| Crystal | Space group | Case | Functional | Remark | Result |
|---|---|---|---|---|---|
| Hf4Ti3N7 | R3m, rhombohedral | - | MACE-MPA-0 (machine-learned potential) | - | ΔHf -1.79 eV atom⁻¹ |
| In3AlP3As | Pmm2, orthorhombic | neutral antisite P on the Al sublattice (P(Al)), 32-atom host supercell, chemical potentials taken from the elemental phases | r2SCAN+D4 | - | formation enthalpy 3.19 eV |
| Be2CdSe3(010) surface | Fdd2, orthorhombic | t_film = 11.6 Å | DFT-r2SCAN | - | surface formation energy 0.40 J m-2 |
| niobium monosulfide | P3m1, trigonal | Co atom occupying a Nb lattice site (Co(Nb)), on 1 of 18 sublattice sites | DFT-PBEsol | - | DOS near EF (about ±0.4 eV) 0.522 states/eV per atom |
| Mg3CdZn4O8 | P3m1, trigonal | neutral vacant O site (Vac(O)) (site 6 of 8), 48-atom host supercell, chemical potentials taken from the elemental phases | DFT-r2SCAN | - | formation enthalpy 5.08 eV |
| PdAu4Al(010) surface | Amm2, orthorhombic | t_film = 8.0 Å | N12 | - | workfunction 4.51 eV |
| CuZnCr4S8 | I-4m2, tetragonal | neutral vacant Cr site (Vac(Cr)), 28-atom host supercell, chemical potentials taken from the elemental phases | DFT-r2SCAN | - | formation enthalpy 5.04 eV |
| Ni6Zn2N | - | film, in (111) orientation,, roughly 12 angstroms thick, using the ordered phase's crystallographic axes, outermost nickel atoms replaced by cobalt | DFT-PBEsol | - | workfunction 5.34 eV |
| potassium metatitanate | Cmcm, orthorhombic | Cs atom occupying a K lattice site (Cs(K)), on 1 of 12 sublattice sites | N12-SX | - | computed largest energy gap near the Fermi level 5.312 eV; computed energy separation between the highest filled and lowest empty states 5.312 eV |
| Ca2Pd4InSn | - | film, in (10-10) orientation,, thickness ≈ 8 Å, Eu substituted for the outermost Ca | HSE12s | - | DOS near EF (about ±0.2 eV) 0.417 states/eV per atom; spin polarization around the Fermi energy -1.81 %; largest local magnetic moment (spin contribution) 6.999 Bohr magnetons |
| BaSr4O5 | C2/m, monoclinic | - | rigid-ion Morse (force field) | without LO-TO splitting | maximum zone-center phonon frequency (no LO-TO splitting) 446 cm⁻¹ |
| Rh2Pt | I4/mmm | (100) surface, 4.1 Å film | WC | - | computed Eg 0.00 eV |
| Co2AgCu | R3m, rhombohedral | - | TM | - | magnetization M 0.85 μB per atom |
| FrCrSe2(11-20) surface | R-3m, rhombohedral | t_film = 5.8 Å | optB86b-vdW+U | - | largest local magnetic moment (spin contribution) 3.678 Bohr magnetons |
| Ag2CdSiSe2Te2 | C2, monoclinic | Tl atom occupying a Cd lattice site (Tl(Cd)), on 1 of 4 sublattice sites | optB88-vdW | - | computed energy separation between the highest filled and lowest empty states 0.000 eV |
| HfTi4C2N3 | C2/m, monoclinic | neutral vacant N site (Vac(N)) (next to 1 Hf and 5 Ti), 30-atom host supercell, chemical potentials taken from the elemental phases | DFT-HSE06 | doubtful: it includes the strain energy of another functional's geometry | formation enthalpy 2.78 eV |
| InNiF6(10-10) surface | R-3, rhombohedral | t_film = 5.8 Å | DFT-r2SCAN | - | largest local magnetic moment (spin contribution) 2.079 Bohr magnetons |
| Zn3Se2Te(100) surface | I-4m2, tetragonal | t_film = 6.1 Å | DFT-PBEsol | - | IP 5.32 eV |
| SnGeSe2 | - | Br atom occupying a Se lattice site (Br(Se)) (next to 2 Ge and 1 Sn) in a sheet, on 1 of 16 sublattice sites | DFT-HSE06 | doubtful: it relaxed to a cell whose proportions differ from the given one's by over 8% | computed largest energy gap near the Fermi level 0.774 eV; computed energy separation between the highest filled and lowest empty states 0.000 eV |
| Na2PtTe2 | Cmc21, orthorhombic | As atom occupying a Te lattice site (As(Te)) (5-fold site), on 1 of 12 sublattice sites | SevenNet-l3i5 (machine-learned potential) | - | energy of substitution 0.70 eV |
| Sn6CuAg5 | R-3, rhombohedral | - | r2SCAN-L | doubtful: it includes the strain energy of another functional's geometry | ΔHf 0.10 eV atom⁻¹ |
| CsKTeCl4I2 | I-4m2 | - | SevenNet-l3i5 (machine-learned potential) | - | V/N 38.0 Å3/atom |
| SrCaPb | Pnma, orthorhombic | Sn atom occupying a Pb lattice site (Sn(Pb)), on 1 of 8 sublattice sites | DFT-r2SCAN | - | length of lattice vector a 8.507 Å; unit-cell parameter b 5.204 Å; unit-cell edge length c 9.658 Å; mean dopant–neighbour distance over the 9 closest atoms 3.462 Å; ΔV/V (per-atom volumes) -0.270 % |
| La4Pd3Ag | Pmm2 | Li substituting for Pd (site 1 of 3), 1 in 12 | N12 | - | DOS near EF (about ±0.4 eV) 1.041 states/eV per atom |